Simulation summary

With r2SCAN+rVV10, we obtain for atomic Cl adsorbed on Si(100)-(2×1), with one Cl on each dimer atom (coverage 0.85 per nm²) (remark: a bond of the surface opens) a ΔE_vac on adsorption of -0.06 eV and an adsorbate magnetic moment, Hirshfeld spin analysis, magnitude of 0.01 Bohr magnetons. Calculations on Si2H6 on defective single-layer MoS2 (unsupported), with 1 in 16 S sites of the top S layer vacant (coverage 0.72 per nm², intact) with r2SCAN+rVV10 (remark: at best metastable, as a reacted form is lower in r2SCAN+rVV10) yield a ΔE_vac on adsorption of 0.00 eV. With r2SCAN+rVV10, we obtain for C2H2 on the bare p(2×2)-reconstructed Ge(100) surface with buckled dimers (coverage 0.78 per nm², intact) a ΔE_vac on adsorption of -0.24 eV. With r2SCAN+rVV10, we obtain for adsorbed Si2H6 on the Si0.5Ge0.5(100)-2×1 surface with singly Cl-terminated dimers (one Cl per dimer atom) (coverage 0.82 per nm², intact) (remark: one random arrangement of the alloy; at best metastable, as a reacted form is lower in r2SCAN+rVV10) a ΔE_vac on adsorption of 0.04 eV. With r2SCAN+rVV10, we obtain for the Si2H6/amorphous InGaZnO4 adsorption system with a bare substrate (coverage 0.86 per nm², intact) (remark: one small patch, and a learned potential made the glass; at best metastable, as a reacted form is lower in r2SCAN+rVV10) a ΔE_vac on adsorption of -0.29 eV. Calculations on Si2H6 adsorbed at the bare (-111) face of monoclinic HfO2 (coverage 0.76 per nm², intact) with r2SCAN+rVV10 (remark: at best metastable, as a reacted form is lower in r2SCAN+rVV10) yield a ΔE_vac on adsorption of 0.20 eV.